Crystal & Symmetry & Method & Lowest optical phonon at the zone centre (negative if imaginary) [cm⁻¹] \\
\hline
CuAlGe & F-43m & GGA-PBEsol & 120.7 \\